Computed values

1. MgPtO2 in R-3m, neutral Pt-on-Mg antisite, 28-atom cell, from the pure elements: PET-OMat-S (machine-learned potential) defect formation energy 2.8 eV
2. Sn3Si in P-4m2: PBEsol near-Fermi-level density of states (DOS, window half-width ≈ 0.4 eV) 0.438 states/eV per atom, Drude ħω_p (rms average over x, y and z) 8.730 eV, Drude ħω_p (ab-plane component) 8.940 eV, c-axis Drude plasma frequency 8.295 eV, bulk resistivity × MFP, directional mean 8.438 10⁻¹⁶ Ω m², ρλ figure of merit for basal-plane transport 8.213 10⁻¹⁶ Ω m²
3. Sc4O3Se3 in R32: PBE ΔEf -2.3 eV atom⁻¹
4. Tl3SbS3 in R3m, neutral native S interstitial (S_{i}), 28-atom supercell, referenced to the pure elements: PET-OMat-S (machine-learned potential) defect formation energy 0.4 eV
5. (110) HfTiCrN3 surface in I4mm, thickness t = 8.6 Å: PBEsol near-Fermi-level density of states (DOS, window half-width ≈ 0.2 eV) 0.253 states/eV per atom, spin polarisation near the Fermi level -18.79 %, largest atomic spin magnetic moment 2.590 μB
6. (100) Al4YN5 surface in C2/m, thickness t = 4.3 Å: PET-OMat-S (machine-learned potential) surface energy γ 2.8 J m-2
7. (11-20) WSiC2 surface in P63mc, thickness t = 4.7 Å: PBE surface energy γ 2.0 J m-2
8. CuInSn2P4 in I-4, neutral In vacancy, 32-atom cell, from the pure elements: PET-OMat-S+D3(BJ) (machine-learned potential) defect formation energy 2.9 eV
9. GaAlPAs in P3m1, (11-20) surface, 5.9 Å film: LDA conduction band minimum below the vacuum level 4.6 eV
10. delta-GaSe in P63mc, sheet, N = 2 layers: r2SCAN+D4 harmonic mean of the directional hole effective masses 2.012 m_e
11. aurivilliusite (Hg2OI), sheet, 1-layer: PBE+D3(BJ) (remark: doubtful: the cell's symmetry or starting geometry may have kept it from a lower structure) E_vac − E_VBM 5.5 eV
12. ordered Al0.5In0.5P0.5As0.25Sb0.25 in Pmm2: PET-MAD-S 1.6+D3(BJ) (machine-learned potential) aggregate compressional wave velocity VP 4.891 km/s, transverse sound velocity vt of the polycrystalline aggregate 2.664 km/s, elastic Debye temperature θD 301.3 K
13. AlGa6As6Sb in P1, neutral antisite Al on the Ga sublattice (AlGa) (site 1 of 6), 28-site supercell: RPBE calculated largest Eg near the Fermi energy 0.694 eV, calculated E_LUMO − E_HOMO 0.694 eV
14. MgCu2 in Fd-3m, neutral Cu vacancy, 24-atom cell: PBEsol near-Fermi-level density of states (DOS, window half-width ≈ 0.4 eV) 0.371 states/eV per atom
15. MoTiC in P3m1: PBEsol near-Fermi-level density of states (DOS, window half-width ≈ 0.2 eV) 0.644 states/eV per atom, Fermi velocity averaged over the Fermi surface 2.077 10⁵ m/s
16. molysite (FeCl3) in R-3, sheet, 1-layer: optB88-vdW (remark: not the ground state) magnetization M 1.2 μB/atom
17. (010) ordered HgSe0.2Te0.8 surface in Cm, thickness t = 4.6 Å: PBE+D3(BJ) (remark: doubtful: it includes the strain energy of another functional's geometry) surface energy γ 0.3 J m-2
18. Sr2CuO2Br2 in I4/mmm, (100) surface, 10.0 Å film: LDA (remark: doubtful) near-Fermi-level density of states (DOS, window half-width ≈ 0.2 eV) 0.272 states/eV per atom
19. Au2Sr in P6/mmm: PBE near-Fermi-level density of states (DOS, window half-width ≈ 0.2 eV) 0.323 states/eV per atom, Fermi velocity averaged over the Fermi surface 8.112 10⁵ m/s
20. ZnBeS2 in P3m1, neutral antisite S on the Be sublattice (SBe), 36-atom supercell at -3% (0001) epitaxial strain: HSE06 calculated largest Eg near the Fermi energy 1.902 eV, calculated E_LUMO − E_HOMO 1.902 eV
21. (001) ReSTe surface in F-43m, thickness t = 15.2 Å: r²SCAN (remark: doubtful: it includes the strain energy of another functional's geometry) surface energy γ 0.6 J m-2
22. ordered Al0.75Ga0.25P0.5As0.5 in Fmm2: r2SCAN+D3(BJ) (remark: doubtful: it includes the strain energy of another functional's geometry) energy of mixing ΔE_mix (reference states: Al2PAs and Ga2PAs, both in space group P-4m2) 2.292 meV atom⁻¹
23. NiCoB2 in Amm2: PBEsol near-Fermi-level density of states (DOS, window half-width ≈ 0.4 eV) 0.473 states/eV per atom
24. TaIrTe4 in Pmn21: PET-OMAD-S+D3(BJ) (machine-learned potential) average volume per atom 24 Å^3/atom
25. GeSe, sheet: PW91 E_vac − E_VBM 4.3 eV
26. (11-20) ordered ZnS0.5Te0.5 surface in R3m, thickness t = 6.1 Å: PBE E_vac − E_VBM 5.5 eV
27. (100) V3B4 surface in Immm, thickness t = 5.9 Å: LDA vacuum work function 5.0 eV
28. trigonal Ga2FeS4, sheet, 1-layer: rev-vdW-DF2 mean nearest-neighbour distance 2.287 Å, height difference Δz between the highest and lowest atoms 9.111 Å, a-axis lattice constant 3.620 Å
29. ordered ZnS0.5Se0.5 in P3m1, neutral vacancy on the S sublattice (VS), 36-site supercell: PBEsol mean outward relaxation of the nearest neighbours around the defect -0.249 Å, largest displacement of a host atom 0.774 Å
30. ordered Ge0.5Si2.5N4 in Pm, Al-for-Si substitution (AlSi) (site 4 of 5), 1 out of 10: SevenNet-l3i5+D3(BJ) (machine-learned potential) ΔE_sub 1.5 eV
31. (11-20) ordered GaP0.5As0.5 surface in R3m, thickness t = 9.7 Å: PET-OMat-S (machine-learned potential) surface energy γ 0.6 J m-2
32. ordered In0.375Ga0.625N in P3m1, Zn-for-In substitution (ZnIn) (site 2 of 3), dopant: Zn, 11.1%: LDA (remark: doubtful: a missing or small moment may come from starting with too little spin, or none) total magnetic moment per cell 0.000 μB, largest atomic spin magnetic moment 0.000 μB